{"formula": "As2Fe3O16", "sg": "P1, #1", "xc": "r²SCAN+U", "elastic constant (C24) [GPa]": -12.4, "elastic constant (C25) [GPa]": -6.7, "elastic constant (C26) [GPa]": 4.0, "elastic constant (C34) [GPa]": -20.2, "elastic constant (C35) [GPa]": -7.8, "elastic constant (C36) [GPa]": 0.1}
{"formula": "C2GaTa4", "sg": "Cmcm, #63", "xc": "DFT-r2SCAN", "elastic constant (C44) [GPa]": 98.3, "elastic constant (C55) [GPa]": 159, "elastic constant (C66) [GPa]": 193}
{"formula": "Fe2MgO6Sn", "sg": "R3, #146", "xc": "r²SCAN+U", "elastic constant (C15) [GPa]": -1.7}
{"formula": "Mn4RhS8", "sg": "C2/m, #12", "xc": "DFT-r2SCAN", "elastic constant (C44) [GPa]": 45.7, "elastic constant (C55) [GPa]": 29.5, "elastic constant (C66) [GPa]": 50.1, "elastic constant (C15) [GPa]": -8.1, "elastic constant (C25) [GPa]": -2.6, "elastic constant (C35) [GPa]": -11.2}
{"formula": "CoCuY2", "sg": "P21/m, #11", "xc": "DFT-r2SCAN", "elastic constant (C11) [GPa]": 77.9, "elastic constant (C12) [GPa]": 57.3, "elastic constant (C13) [GPa]": 43.6, "elastic constant (C22) [GPa]": 97.2, "elastic constant (C23) [GPa]": 58.7, "elastic constant (C33) [GPa]": 95.0}
{"formula": "As4H3O12Tl", "sg": "P1, #1", "xc": "DFT-r2SCAN", "elastic constant (C11) [GPa]": 110, "elastic constant (C12) [GPa]": 12.2, "elastic constant (C13) [GPa]": 24.5, "elastic constant (C22) [GPa]": 79.5, "elastic constant (C23) [GPa]": 11.5, "elastic constant (C33) [GPa]": 43.0}
{"formula": "Mn4SnH2Si4B2O18", "sg": "P-1", "xc": "r²SCAN+U", "elastic constant (C44) [GPa]": 45.8, "elastic constant (C55) [GPa]": 52.9, "elastic constant (C66) [GPa]": 40.2, "elastic constant (C14) [GPa]": -3.2, "elastic constant (C15) [GPa]": 5.4, "elastic constant (C16) [GPa]": 1.8}
{"formula": "CuGe2P3", "sg": "Imm2, #44", "xc": "DFT-r2SCAN", "elastic constant (C44) [GPa]": 76.7, "elastic constant (C55) [GPa]": 72.3, "elastic constant (C66) [GPa]": 40.7}
{"formula": "Zr2Ni6Cu", "sg": "C2/m", "xc": "DFT-r2SCAN", "elastic constant (C44) [GPa]": 69.4, "elastic constant (C55) [GPa]": 64.9, "elastic constant (C66) [GPa]": 79.0, "elastic constant (C15) [GPa]": -13.3, "elastic constant (C25) [GPa]": 27.1, "elastic constant (C35) [GPa]": -6.2}
{"formula": "Au4HfIn", "sg": "C2/m, #12", "xc": "DFT-r2SCAN", "elastic constant (C11) [GPa]": 246, "elastic constant (C12) [GPa]": 119, "elastic constant (C13) [GPa]": 103, "elastic constant (C22) [GPa]": 157, "elastic constant (C23) [GPa]": 112, "elastic constant (C33) [GPa]": 158}
{"formula": "Al5Co4Pd", "sg": "P4/mmm, #123", "xc": "DFT-r2SCAN", "elastic constant (C11) [GPa]": 284, "elastic constant (C12) [GPa]": 116, "elastic constant (C13) [GPa]": 131, "elastic constant (C33) [GPa]": 266, "elastic constant (C44) [GPa]": 137, "elastic constant (C66) [GPa]": 137}
{"formula": "CaMg2Pt", "sg": "Pnma, #62", "xc": "DFT-r2SCAN", "elastic constant (C11) [GPa]": 97.5, "elastic constant (C12) [GPa]": 51.6, "elastic constant (C13) [GPa]": 40.3, "elastic constant (C22) [GPa]": 88.4, "elastic constant (C23) [GPa]": 45.3, "elastic constant (C33) [GPa]": 86.2}
{"formula": "Ba6Lu2O18W3", "sg": "R-3m, #166", "xc": "DFT-r2SCAN", "elastic constant (C11) [GPa]": 235, "elastic constant (C12) [GPa]": 79.9, "elastic constant (C13) [GPa]": 71.6, "elastic constant (C33) [GPa]": 196, "elastic constant (C44) [GPa]": 50.9, "elastic constant (C14) [GPa]": -5.4}
{"formula": "Be3Cd4O12SSi3", "sg": "P-43n, #218", "xc": "DFT-r2SCAN", "elastic constant (C11) [GPa]": 173, "elastic constant (C12) [GPa]": 98.3, "elastic constant (C44) [GPa]": 49.8}
{"formula": "Co2Sc2Si", "sg": "C2/c, #15", "xc": "DFT-r2SCAN", "elastic constant (C44) [GPa]": 46.1, "elastic constant (C55) [GPa]": 58.9, "elastic constant (C66) [GPa]": 68.5, "elastic constant (C15) [GPa]": -18.0, "elastic constant (C25) [GPa]": 13.2, "elastic constant (C35) [GPa]": -9.1}
{"formula": "Nb4RhW", "sg": "P2/m, #10", "xc": "DFT-r2SCAN", "elastic constant (C46) [GPa]": -1.0}
{"formula": "Ba2AuSi3", "sg": "Fmmm", "xc": "DFT-r2SCAN", "elastic constant (C44) [GPa]": 35.0, "elastic constant (C55) [GPa]": 55.5, "elastic constant (C66) [GPa]": 34.7}
{"formula": "CoNi3", "sg": "R-3m", "xc": "DFT-r2SCAN", "elastic constant (C11) [GPa]": 413, "elastic constant (C12) [GPa]": 152, "elastic constant (C13) [GPa]": 113, "elastic constant (C33) [GPa]": 424, "elastic constant (C44) [GPa]": 86.1, "elastic constant (C14) [GPa]": 39.6}
{"formula": "AsLa2Se", "sg": "R-3m, #166", "xc": "r²SCAN+rVV10", "elastic constant (C11) [GPa]": 127, "elastic constant (C12) [GPa]": 39.0, "elastic constant (C13) [GPa]": 55.6, "elastic constant (C33) [GPa]": 106, "elastic constant (C44) [GPa]": 60.4, "elastic constant (C14) [GPa]": 24.0}
{"formula": "C14H18O3", "sg": "P1, #1", "xc": "r²SCAN+rVV10", "elastic constant (C44) [GPa]": 7.9, "elastic constant (C55) [GPa]": 8.0, "elastic constant (C66) [GPa]": 6.7, "elastic constant (C14) [GPa]": 3.2, "elastic constant (C15) [GPa]": -0.9, "elastic constant (C16) [GPa]": -2.1}
{"formula": "B4Ca2Ir3Rh3", "sg": "P2/m, #10", "xc": "DFT-r2SCAN", "elastic constant (C46) [GPa]": -2.5}
{"formula": "Y2ScIrGa3Ge2", "sg": "Amm2", "xc": "DFT-r2SCAN", "elastic constant (C44) [GPa]": 56.5, "elastic constant (C55) [GPa]": 87.0, "elastic constant (C66) [GPa]": 91.0}
{"formula": "La5SrTe8", "sg": "I-4, #82", "xc": "r²SCAN+rVV10", "elastic constant (C11) [GPa]": 99.3, "elastic constant (C12) [GPa]": 28.4, "elastic constant (C13) [GPa]": 28.9, "elastic constant (C33) [GPa]": 99.4, "elastic constant (C44) [GPa]": 22.5, "elastic constant (C66) [GPa]": 21.9}
{"formula": "tin(II) bromide", "sg": "Pnma, #62", "xc": "r²SCAN+rVV10", "elastic constant (C11) [GPa]": 19.9, "elastic constant (C12) [GPa]": 11.6, "elastic constant (C13) [GPa]": 14.0, "elastic constant (C22) [GPa]": 35.3, "elastic constant (C23) [GPa]": 9.6, "elastic constant (C33) [GPa]": 21.1}
{"formula": "AgCuHgSnTe4", "sg": "I-4, #82", "xc": "r²SCAN+rVV10", "elastic constant (C11) [GPa]": 62.0, "elastic constant (C12) [GPa]": 41.6, "elastic constant (C13) [GPa]": 41.8, "elastic constant (C33) [GPa]": 59.0, "elastic constant (C44) [GPa]": 23.3, "elastic constant (C66) [GPa]": 22.2}
{"formula": "AgMgCo2F8", "sg": "Amm2", "xc": "r²SCAN+U", "elastic constant (C44) [GPa]": 14.0, "elastic constant (C55) [GPa]": 4.6, "elastic constant (C66) [GPa]": 24.4}
{"formula": "MoO6Sr2Zr", "sg": "P21/c, #14", "xc": "r²SCAN+U", "elastic constant (C11) [GPa]": 267, "elastic constant (C12) [GPa]": 143, "elastic constant (C13) [GPa]": 105, "elastic constant (C22) [GPa]": 263, "elastic constant (C23) [GPa]": 83.0, "elastic constant (C33) [GPa]": 317}
{"formula": "Ag6BaGa2", "sg": "P4/mmm, #123", "xc": "DFT-r2SCAN", "elastic constant (C11) [GPa]": 115, "elastic constant (C12) [GPa]": 20.4, "elastic constant (C13) [GPa]": 62.5, "elastic constant (C33) [GPa]": 88.1, "elastic constant (C44) [GPa]": 38.4, "elastic constant (C66) [GPa]": 5.6}
{"formula": "Mg9Si5", "sg": "P63/m", "xc": "DFT-r2SCAN", "elastic constant (C11) [GPa]": 138, "elastic constant (C12) [GPa]": 34.3, "elastic constant (C13) [GPa]": 18.4, "elastic constant (C33) [GPa]": 142, "elastic constant (C44) [GPa]": 28.6}
{"formula": "BaS4Y2", "sg": "Pnma, #62", "xc": "r²SCAN+rVV10", "elastic constant (C11) [GPa]": 99.0, "elastic constant (C12) [GPa]": 37.6, "elastic constant (C13) [GPa]": 40.4, "elastic constant (C22) [GPa]": 125, "elastic constant (C23) [GPa]": 50.2, "elastic constant (C33) [GPa]": 116}
{"formula": "Ag3CsHo2Te5", "sg": "Cmcm, #63", "xc": "r²SCAN+rVV10", "elastic constant (C11) [GPa]": 73.7, "elastic constant (C12) [GPa]": 35.3, "elastic constant (C13) [GPa]": 17.4, "elastic constant (C22) [GPa]": 59.0, "elastic constant (C23) [GPa]": 20.8, "elastic constant (C33) [GPa]": 74.2}
{"formula": "Nb5Si", "sg": "Cmmm, #65", "xc": "DFT-r2SCAN", "elastic constant (C44) [GPa]": 72.4, "elastic constant (C55) [GPa]": 93.2, "elastic constant (C66) [GPa]": 11.0}